With r²SCAN, we obtain for Y2IrSn (space group P2_1/m) a V_zz at the Ir nucleus of -38.0 ×10²¹ V/m², an asymmetry parameter η of the Ir EFG tensor of 0.67, a size of the Ir NMR quadrupolar coupling C_Q of 750 MHz and a highest ν_NQR(Ir) of 402 MHz.
With r²SCAN, we obtain for the neutral niobium vacancy in Nb4VS8 (space group P6_3/mmc) (Wyck. 2b, frac. coords. 0 0 0.25, Nb-rich environment) (remark: ends as V on Nb's site beside a vacancy of V) a defect formation enthalpy ΔH_f of 3.99 eV.
Calculations on TiAl3(112) on top of Ga2S3(010) with r²SCAN+rVV10 (remark: this method failed a lab check: work of separation) yield a work of separation W_sep of 0.63 J/m2.
Calculations on the 197Au Mössbauer spectrum of CuAu3Te2 (space group R-3m) with r²SCAN+rVV10 yield a Mössbauer quadrupole splitting of gold of -4.57 mm/s, a V_zz at the Au nucleus of -42.6 ×10²¹ V/m² and an asymmetry parameter η of the Au EFG tensor of 0.25.
With HSE06 + spin-orbit coupling, we obtain for holes in the valence band of Tl2Sr(SeO4)2 (space group R-3m) a Seebeck coefficient at 300 K and a carrier concentration of 1e+18 cm⁻³ of 768 μV K⁻¹, a Seebeck coefficient at 300 K and a carrier concentration of 1e+19 cm⁻³ of 569 μV K⁻¹, a Seebeck coefficient at 300 K and a carrier concentration of 1e+20 cm⁻³ of 372 μV K⁻¹ and a Seebeck coefficient at 300 K and a carrier concentration of 1e+21 cm⁻³ of 182 μV K⁻¹.
Calculations on barium on the scandium site in cubic double perovskite Ba2ScTaO6 (in the growth environment that most promotes this defect) with r²SCAN with HSE06 band edges (remark: further charges may be stable) yield a defect formation energy at mid-gap of 2.36 eV.
With r²SCAN + spin-orbit coupling, we obtain for TiMnCoGa (space group Pmmm) a m_orb(Mn) for M ∥ c of 0.018 μ_B and an orbital moment μ_L of Mn for spins parallel to the a axis of 0.016 μ_B.
Calculations on Ni6RuPt (space group P4/mmm) with r²SCAN yield a V_zz at the Pt nucleus of 0.93 ×10²¹ V/m² and an asymmetry parameter η of the Pt EFG tensor of 0.00.
Calculations on the nitrogen vacancy in Ba2ZnN2 (space group I4/mmm) (in the growth environment that most promotes this defect) with r²SCAN with HSE06 band edges (remark: further charges may be stable) yield a formation energy in the 0 charge state with the Fermi level at the valence band maximum of 0.23 eV.
Calculations on La2MgIr3As4 (space group P-4m2) with r²SCAN yield an elastic tensor component C44 of 38.6 GPa.
Calculations on CaAgSeF (space group P4/nmm) with HSE06 + spin-orbit coupling yield an intrinsic Seebeck coefficient at 900 K with DOS scattering of -1071 μV K⁻¹.
With r²SCAN, we obtain for Sr2AuRhO6 (space group C2/m) a size of the Au NMR quadrupolar coupling C_Q of 380 MHz, a highest ν_NQR(Au) of 192 MHz and an asymmetry parameter η of the Rh EFG tensor of 0.09.
With r²SCAN+rVV10, we obtain for the 197Au Mössbauer spectrum of RaAu2F12 (space group P-4m2) a Mössbauer quadrupole splitting of gold of -0.38 mm/s, a V_zz at the Au nucleus of -3.50 ×10²¹ V/m² and an asymmetry parameter η of the Au EFG tensor of 0.46.
Calculations on Zr3AlC2 MAX phase with HSE06 + spin-orbit coupling yield an intrinsic Seebeck coefficient at 300 K with DOS scattering of 6 μV K⁻¹, an intrinsic Seebeck coefficient at 600 K with DOS scattering of 10 μV K⁻¹ and an intrinsic Seebeck coefficient at 900 K with DOS scattering of 13 μV K⁻¹.
With r²SCAN, we obtain for the 193Ir Mössbauer spectrum of La5IrGe2 (space group Pbam) a Mössbauer quadrupole splitting of iridium of 4.65 mm/s, a V_zz at the Ir nucleus of 26.4 ×10²¹ V/m² and an asymmetry parameter η of the Ir EFG tensor of 0.96.
Calculations on a-As11Se61Te28 with r²SCAN+rVV10 yield an energy of formation of 0.056 eV/atom.
With r²SCAN with HSE06 band edges, we obtain for nitrogen incorporated on the oxygen sublattice in Zn2WO4 (space group C2/c) (Wyckoff position 8f (0.15, 0.29, 0.68), at the chemical potential limit most favorable to the defect) a defect formation energy at mid-gap of 0.46 eV.
With r²SCAN, we obtain for the 119Sn Mössbauer spectrum of Sr8Sn2Ge (space group C2/m) a Mössbauer quadrupole splitting of tin of -0.74 mm/s, a V_zz at the Sn nucleus of 8.45 ×10²¹ V/m² and an asymmetry parameter η of the Sn EFG tensor of 0.59.
With r²SCAN, we obtain for the 189Os Mössbauer spectrum of NdOs2Si2 (space group I4/mmm) an Os isomer shift relative to a ¹⁸⁹Ir source of 0.17 mm/s, an electric quadrupole interaction parameter eQV_zz for osmium of 13.31 mm/s, a V_zz at the Os nucleus of 18.7 ×10²¹ V/m² and an asymmetry parameter η of the Os EFG tensor of 0.00.
Calculations on TiFe12 (space group I4/mmm) with r²SCAN + spin-orbit coupling yield an anisotropy constant K of -0.25 MJ/m³ and an anisotropy energy E_ani of -0.020 meV per magnetic atom.
Calculations on a calcium self-interstitial in wollastonite (CaSiO3) (space group P-1) (in the growth environment that most promotes this defect) with r²SCAN with HSE06 band edges (remark: further charges may be stable) yield a formation energy in the +1 charge state with the Fermi level at the valence band maximum of -0.32 eV.
With r²SCAN, we obtain for Sr6AgGa (space group I4/mmm) a V_zz at the Ag nucleus of 3.95 ×10²¹ V/m², an asymmetry parameter η of the Ag EFG tensor of 0.00, a V_zz at the Ga nucleus of 0.75 ×10²¹ V/m², an asymmetry parameter η of the Ga EFG tensor of 0.00, a size of the Ga NMR quadrupolar coupling C_Q of 3.09 MHz and a highest ν_NQR(Ga) of 1.55 MHz.
Calculations on Rb2PbCl6(111)/GeSb2Te4(0001) with r²SCAN+rVV10 with HSE06 band edges (remark: this method missed its lab check) yield an electron barrier from GeSb2Te4 into Rb2PbCl6 of -0.21 eV.
With r²SCAN, we obtain for Ca4IrO6 (space group R-3c) a V_zz at the Ir nucleus of -26.4 ×10²¹ V/m², an asymmetry parameter η of the Ir EFG tensor of 0.69, a size of the Ir NMR quadrupolar coupling C_Q of 520 MHz and a highest ν_NQR(Ir) of 280 MHz.